DFT results

| Formula | Space group | Theory | Result |
|---|---|---|---|
| Sc$_3$Lu$_2$S$_6$ | C2/m | r2SCAN meta-GGA | interband ε2 (0.5 eV) 4.4; interband ε2 (0.75 eV) 19; interband ε2 (1 eV) 9.2; interband ε2 (1.25 eV) 4.5; interband ε2 (1.5 eV) 2.4; interband ε2 (2 eV) 1.8 |
| Ga$_2$AgBa$_3$ | Cmmm | r2SCAN meta-GGA | interband ε2 (0.5 eV) 35; interband ε2 (0.75 eV) 43; interband ε2 (1 eV) 42; interband ε2 (1.25 eV) 26; interband ε2 (1.5 eV) 16; interband ε2 (2 eV) 10 |
| Sc$_5$PS$_4$ | Immm | r2SCAN meta-GGA | interband ε2 (0.5 eV) 6.0; interband ε2 (0.75 eV) 2.2; interband ε2 (1 eV) 1.5; interband ε2 (1.25 eV) 1.4; interband ε2 (1.5 eV) 1.4; interband ε2 (2 eV) 1.8 |
| Au$_2$RhLa$_3$ | C2/m | r2SCAN meta-GGA | interband ε2 (0.5 eV) 44; interband ε2 (0.75 eV) 33; interband ε2 (1 eV) 35; interband ε2 (1.25 eV) 38; interband ε2 (1.5 eV) 37; interband ε2 (2 eV) 11 |
| Ir$_2$Zr$_2$Ca | I4/mmm | r2SCAN meta-GGA | interband ε2 (3 eV) 10; interband ε2 (5 eV) 13 |
| La4PtGa3 | Pmm2 | r2SCAN meta-GGA | interband ε2 (0.5 eV) 68; interband ε2 (0.75 eV) 55; interband ε2 (1 eV) 35; interband ε2 (1.25 eV) 28; interband ε2 (1.5 eV) 23; interband ε2 (2 eV) 20 |
| ZnCa | Cmcm | r2SCAN meta-GGA | interband ε2 (0.5 eV) 58; interband ε2 (0.75 eV) 43; interband ε2 (1 eV) 23; interband ε2 (1.25 eV) 21; interband ε2 (1.5 eV) 13; interband ε2 (2 eV) 6.8 |
| RuCo$_3$Sc$_2$ | R$\bar{3}$m | r2SCAN meta-GGA | interband ε2 (0.5 eV) 60; interband ε2 (0.75 eV) 53; interband ε2 (1 eV) 40; interband ε2 (1.25 eV) 44; interband ε2 (1.5 eV) 41; interband ε2 (2 eV) 25 |
| ZnIr$_3$Ca$_2$Si$_4$ | P$\bar{4}$m2 | r2SCAN meta-GGA | interband ε2 (0.5 eV) 70; interband ε2 (0.75 eV) 63; interband ε2 (1 eV) 42; interband ε2 (1.25 eV) 36; interband ε2 (1.5 eV) 26; interband ε2 (2 eV) 12 |
| Au$_{12}$Ag$_3$Pt | P4/mmm | r2SCAN meta-GGA | interband ε2 (3 eV) 7.5; interband ε2 (5 eV) 4.7 |
| cubic double perovskite OsCaBa$_2$O$_6$ | - | r2SCAN meta-GGA | interband ε2 (0.5 eV) 1.4; interband ε2 (0.75 eV) 0.23; interband ε2 (1 eV) 0.02; interband ε2 (1.25 eV) 0.00; interband ε2 (1.5 eV) 0.00; interband ε2 (2 eV) 0.09 |
| In$_4$PdNiBa$_2$ | Amm2 | r2SCAN meta-GGA | interband ε2 (0.5 eV) 60; interband ε2 (0.75 eV) 41; interband ε2 (1 eV) 32; interband ε2 (1.25 eV) 22; interband ε2 (1.5 eV) 16; interband ε2 (2 eV) 12 |
| Al$_4$Ag$_3$MgSr$_2$ | P$\bar{4}$m2 | r2SCAN meta-GGA | interband ε2 (0.5 eV) 67; interband ε2 (0.75 eV) 33; interband ε2 (1 eV) 19; interband ε2 (1.25 eV) 17; interband ε2 (1.5 eV) 18; interband ε2 (2 eV) 11 |
| ScRuPtZn | Pmmm | r2SCAN meta-GGA | interband ε2 (0.5 eV) 30; interband ε2 (0.75 eV) 31; interband ε2 (1 eV) 26; interband ε2 (1.25 eV) 25; interband ε2 (1.5 eV) 18; interband ε2 (2 eV) 24 |
| Zn$_6$Ag$_2$Sc | Immm | r2SCAN meta-GGA | interband ε2 (0.5 eV) 120; interband ε2 (0.75 eV) 57; interband ε2 (1 eV) 47; interband ε2 (1.25 eV) 37; interband ε2 (1.5 eV) 28; interband ε2 (2 eV) 21 |
| MgRu2Sb2 | I4/mmm | r2SCAN meta-GGA | interband ε2 (3 eV) 9.7; interband ε2 (5 eV) 9.7 |
| La2AuGa2 | C2/m | r2SCAN meta-GGA | interband ε2 (3 eV) 8.8; interband ε2 (5 eV) 8.3 |
| PtCa$_2$Ba | Cmcm | r2SCAN meta-GGA | interband ε2 (3 eV) 4.5; interband ε2 (5 eV) 3.6 |
| Al$_4$GaTi$_5$ | P4/mmm | r2SCAN meta-GGA | interband ε2 (3 eV) 13; interband ε2 (5 eV) 11 |
| Pt$_4$TiMg$_3$ | Pmma | r2SCAN meta-GGA | interband ε2 (3 eV) 13; interband ε2 (5 eV) 7.3 |
| In$_4$PtRuSr$_2$ | Amm2 | r2SCAN meta-GGA | interband ε2 (0.5 eV) 57; interband ε2 (0.75 eV) 35; interband ε2 (1 eV) 28; interband ε2 (1.25 eV) 26; interband ε2 (1.5 eV) 18; interband ε2 (2 eV) 14 |
| Sn$_2$In$_3$NiCa$_3$ | P$\bar{6}$2m | r2SCAN meta-GGA | interband ε2 (3 eV) 13; interband ε2 (5 eV) 4.8 |
| InAuHf$_6$ | Pm$\bar{3}$ | r2SCAN meta-GGA | interband ε2 (0.5 eV) 63; interband ε2 (0.75 eV) 67; interband ε2 (1 eV) 50; interband ε2 (1.25 eV) 38; interband ε2 (1.5 eV) 39; interband ε2 (2 eV) 27 |
| ZnPd$_6$Zr | P4/mmm | r2SCAN meta-GGA | interband ε2 (0.5 eV) 26; interband ε2 (0.75 eV) 22; interband ε2 (1 eV) 29; interband ε2 (1.25 eV) 27; interband ε2 (1.5 eV) 24; interband ε2 (2 eV) 34 |
| PbRh | P6/mmm | r2SCAN meta-GGA | interband ε2 (3 eV) 13; interband ε2 (5 eV) 8.9 |
| ZnAg$_6$Mg | P4/mmm | r2SCAN meta-GGA | interband ε2 (3 eV) 5.8; interband ε2 (5 eV) 3.4 |
| Pt$_3$Te$_2$ | C2/c | r2SCAN meta-GGA | interband ε2 (0.5 eV) 70; interband ε2 (0.75 eV) 53; interband ε2 (1 eV) 40; interband ε2 (1.25 eV) 36; interband ε2 (1.5 eV) 31; interband ε2 (2 eV) 22 |
| BaPd4CuSb2 | R-3m | r2SCAN meta-GGA | interband ε2 (3 eV) 7.7; interband ε2 (5 eV) 6.1 |
| Pd$_{14}$NbSc | P4/mmm | r2SCAN meta-GGA | interband ε2 (0.5 eV) 86; interband ε2 (0.75 eV) 50; interband ε2 (1 eV) 38; interband ε2 (1.25 eV) 32; interband ε2 (1.5 eV) 37; interband ε2 (2 eV) 28 |
| Sn$_4$HgSe$_8$ | R$\bar{3}$m | r2SCAN+rVV10 | interband ε2 (0.5 eV) 4.5; interband ε2 (0.75 eV) 6.8; interband ε2 (1 eV) 8.9; interband ε2 (1.25 eV) 3.7; interband ε2 (1.5 eV) 2.1; interband ε2 (2 eV) 3.3 |
| Pd$_2$SbTe$_2$ | P6$_3$/mmc | r2SCAN+rVV10 | interband ε2 (0.5 eV) 52; interband ε2 (0.75 eV) 53; interband ε2 (1 eV) 72; interband ε2 (1.25 eV) 46; interband ε2 (1.5 eV) 23; interband ε2 (2 eV) 21 |
| Ti$_5$HfN$_4$ | C2/m | r2SCAN meta-GGA | interband ε2 (0.5 eV) 53; interband ε2 (0.75 eV) 39; interband ε2 (1 eV) 34; interband ε2 (1.25 eV) 31; interband ε2 (1.5 eV) 27; interband ε2 (2 eV) 18 |